Crystal	Space group	Case	Method	Remark	Theoretical band gap [eV]
Ag$_{2}$SbOF$_{5}$	No. 44	-	DFT (PBEsol)	doubtful: two programs disagree under PBEsol	1.07
Ca$_{6}$Pt$_{2}$Au intermetallic	No. 162	in the unit cell of Sr$_{6}$Pt$_{2}$Au	DFT (PBEsol)	-	0.00
C10H6Te2	P-1	-3.6% biaxial strain in the (001) plane	M06-HF	-	7.74
Nb$_{3}$TiCN$_{3}$	No. 160	-1.5% isotropic strain within the (10$\bar{1}$0) plane	rev-vdW-DF2	-	0.00
calcium phosphide (Ca$_{5}$P$_{8}$)	No. 12	+2% isotropic strain within the (001) plane	DSH	-	2.05
Hg$_{3}$GeO$_{4}$	No. 1	-1.5% isotropic strain within the (100) plane	HSE06+D3(BJ)	-	2.67
Pt$_{4}$Au$_{3}$Sn intermetallic	No. 139	-	LDA (VWN)	-	0.00
tantalum niobium oxide (TaNbO$_{5}$)	No. 6	(001) plane strained biaxially by +2.4%, remaining dimensions unchanged	AM05	-	1.46
C$_{7}$H$_{6}$N$_{4}$S	No. 2	pressurized to 1.5 GPa	DD-RSH-CAM	-	4.00
rubidium silver hafnium telluride (Rb$_{2}$Ag$_{2}$HfTe$_{4}$)	No. 12	(001) plane strained biaxially by +2%, remaining dimensions unchanged	hybrid DFT (HSE06)	-	0.60
Mn5Fe2Pd7	P4/mmm	-	hybrid DFT (HSE06)	not the ground state; doubtful: the cell isn't fully relaxed	0.00
ZrTa2VS8	P2/m	-	HSE03	-	0.00
ordered Hg$_{0.5}$Zn$_{0.5}$Se$_{0.5}$Te$_{0.5}$	No. 31	+1% uniaxial strain parallel to [100]	MS-B86bl	-	0.00
AuGeSb	F-43m	+2% uniaxial strain along [110]	HSE12s	-	0.00
Nb$_{2}$AlW$_{12}$ intermetallic	No. 87	strained +3% in shear between [110] and [001]	hybrid DFT (HSE06)	-	0.00
In5As3S3	Pmm2	+3.6% biaxial strain in the (010) plane, other dimensions held	DFT (PBEsol)	-	0.20